DFT results

Task: estimate the rev-vdW-DF2 result for the Co(acac)3 crystal (P21/c molecular crystal with 4 formula units in the primitive unit cell) (remark: this method missed its lab check on differences between like compounds; probably too high, as the crystal has no thermal expansion or disorder).
Answer: sublimation entropy at 298 K and 1 bar 274 J/(mol K)

Task: estimate the LDA result for perovskite-structured PbTiO3 (film orientation: (001), biaxial strain: -3%, SG: P4mm, axes: pseudocubic, a ≤ b) (remark: the same calculation in PBEsol on the r2SCAN+rVV10 structure missed its lab check; functionals give different forms of the perovskite cell).
Answer: optical permittivity along a 7.40, optical permittivity along b 7.40 and optical permittivity along c 6.78

Q: What does scalar-relativistic Hartree-Fock give for an isolated pair of neutral V and Ni atoms (lowest electronic state found, relative to the separate atoms) (remark: not checked against measurements)?
A: The interaction energy (1.1 Å apart) is 43.11 eV, the interaction energy (1.2 Å apart) is 28.23 eV, the interaction energy (1.3 Å apart) is 19.56 eV, the interaction energy (1.4 Å apart) is 14.51 eV, the interaction energy (1.5 Å apart) is 11.01 eV and the interaction energy (1.6 Å apart) is 8.450 eV.

Q: What does HSE06 give for dangling bond on a silicon atom with two Si and one O nearest neighbors, in the vicinity of the HfO2/Si(001) interface (bottom interface Si(001)/HfO2, no. 2, 0.6 Å on the Si side) (remark: one site in one model; this method failed its lab check)?
A: The transition level above valence band of Si (+1/0) is 0.32 eV, the transition level below conduction band of Si (+1/0) is 0.81 eV, the transition level above valence band of amorphous HfO2 (+1/0) is 3.18 eV, the transition level below conduction band of amorphous HfO2 (+1/0) is 2.37 eV, the transition level above valence band of Si (0/-1) is 1.00 eV and the transition level below conduction band of Si (0/-1) is 0.13 eV.

Task: estimate the HSE06 on r2SCAN+rVV10 geometries result for ZnO in the flat-layer P6_3/mmc-type hexagonal structure (planarity imposed), 25% of cation sites occupied by Cd (stress-free, Zn36Cd12O48 SQS supercell, one configuration) (remark: not checked against measurements).
Answer: energy relative to the wurtzite phase 120.7 meV per formula unit

Task: estimate the LAK + Boltzmann transport with a constant relaxation time result for B2 CaCd (cell and coordinates from the r²SCAN meta-GGA) (remark: the same calculation in r2SCAN missed its lab check on Hall coefficients for a constant mean free path).
Answer: ordinary weak-field Hall coefficient at 295 K (negative if electron-like) -0.130 ×10⁻¹⁰ m³/C

Task: estimate the r2SCAN result for the planar fault with fault vector ≈ [0.57 -0.57 0.57] obtained by relaxing the 1/2[1 -1 1](1 2 1) APB in CsCl-type ScAl (remark: not checked against measurements; it slid to another displacement vector as it relaxed).
Answer: antiphase boundary energy 0.472 J/m²

Task: estimate the harmonic transition-state theory on RPBE//rev-vdW-DF2 result for the reaction CH3C(C)C(C)CH* + O* → CH2C(C)C(C)CH* + OH* on the Ru(10-11) surface (remark: the barrier may be too low, as DFT didn't follow the whole path).
Answer: log10 of the forward rate constant in s⁻¹ (200 °C, per site at unit coverages) -0.6, log10 of the forward rate constant in s⁻¹ (300 °C, per site at unit coverages) 1.7, log10 of the forward rate constant in s⁻¹ (400 °C, per site at unit coverages) 3.3 and log10 of the backward rate constant in s⁻¹ (300 °C, per site at unit coverages) 6.7

Q: What does HSE06 give for Al on Hf's site in HfO2 in Pca21 (charge 0, spin 1/2, about C1 symmetry, nucleus: Hf with 7 O at 2.01 to 2.36 Å, 2.36 Å from the atom with the most spin) (remark: a lower, rearranged state exists; the electron may be partly the host's own; the isotropic part lacks core polarization)?
A: The isotropic ¹⁷⁷Hf hyperfine coupling a is -9.68 MHz and the axial ¹⁷⁷Hf hyperfine coupling b (A∥ = a + 2b) is 0.11 MHz.

Q: What does RPBE//r2SCAN+rVV10 give for the reaction O-MoCl4* + NH3 → O-MoCl3(NH2)* + HCl (co-reactant's ligand exchange; following O-H* + MoCl5 → O-MoCl4* + HCl; the grafted Mo is bonded to one O of the surface) on α-cristobalite SiO2(101) terminated by 4.9 non-geminal single silanol groups per nm² (surface cell area 1.63 nm²) (remark: r2SCAN+rVV10 missed its lab check on barriers)?
A: The activation barrier (from the adsorbed state) is 1.06 eV, the transition-state energy (relative to the separated reactants) is 0.32 eV, the reverse barrier (from the adsorbed products) is 0.04 eV and the overall barrier (largest rise from any state to a later one, desorption included) is 1.14 eV.

Q: What does optB88-vdW//rev-vdW-DF2 give for the reaction Ti(CH3)Cl3(g) + 7/4 Si2H6(g) → TiSi2(s) + 3/2 SiCl2(g) + 19/4 H2(g) + CH4(g) (remark: this method missed its lab check, putting depositions too far uphill)?
A: The electronic reaction energy is 0.88 eV, the reaction free energy with each gas at 1 bar (200 °C) is -1.55 eV, the reaction free energy with each gas at 1 bar (300 °C) is -2.01 eV and the reaction free energy with each gas at 1 bar (400 °C) is -2.48 eV.

Task: estimate the RPBE result for a 4-atom Mo cluster on TiN(111), with a full layer of O in the places of the next N, and H on one O in three (unreacted with the surface) (remark: the same calculation in r2SCAN+rVV10 missed its lab check; rests on an intact structure that is metastable against reacting with the surface; an idealized termination).
Answer: energy of the heaped or upright form less the flat-lying form -0.44 eV